First-principles data

Compound, System, Theory, Remark, Result
In2O3 in the amorphous phase, "O atom (bonded to 4 In at 2.15 to 2.19 Å), defect-free quenched configuration #1", r2SCAN, such values missed their lab check; a learned potential made the glass, C_Q(¹⁷O) 2.32 MHz; ηQ 0.43
β-Si3N4(0001) with 6.0 NH2 and 6.0 NH per nm², "reaction N-AlEt2* + NH3 → N-AlEt(NH2)* + C2H6 (co-reactant's ligand exchange; following N-H* + AlEt3 → N-AlEt2* + C2H6; the grafted Al is bonded to one N and two NH2 of the surface), 1.50 nm² cell", transition-state theory on ωB97M-V//r²SCAN+rVV10, r2SCAN+rVV10 missed its lab check on barriers; a higher saddle may lie on the way; a lower path may exist, common logarithm of the rate constant in s⁻¹ for the adsorbed reactant to cross the barrier at 300 °C -3.3; common logarithm of the rate constant in s⁻¹ for the adsorbed reactant to cross the barrier at 400 °C -1.0
amorphous phase of In-Ga-Zn-O with 10:1:1 cation stoichiometry, "In atom (bonded to 5 O and 1 H; to 6 O without the defect; 2.04 Å from the defect) at an O vacancy holding two H (charge +2; as one H on metal and a hydroxyl; the missing O was bonded to 3 In; nearest metals In at 1.8 Å, In at 2.3 Å, In at 2.3 Å, In at 3.2 Å and In at 3.6 Å)", r2SCAN, "not checked against measurements; a learned potential made the glass; without the cell's charged background, about 0.2 eV higher per unit of positive charge; with the core hole its sign may differ", initial-state In 1s binding energy relative to the average for indium in the defect-free film 0.52 eV; defect-induced initial-state shift in the In 1s binding energy of the same atom 0.57 eV
"Sc-doped polar orthorhombic (Pca2_1) Hf0.5Zr0.5O2 with Sc on 6.25% of cation sites, compensating vacancies on 1.56% and uncompensated vacancies on 3.12% of the O sites", "cell relaxed to zero stress, single Hf15Zr15Sc2O61 SQS, all units switched together through Pbcm, oxygen penetrating the cation planes", r2SCAN, not checked against measurements, "ΔEsw (switching barrier) 160.3 meV per formula unit; relative energy of the reversed state (initial state = 0, dopants not redistributed) 16.5 meV per formula unit; switched charge density along c divided by two (Ps) 67.8 μC/cm²"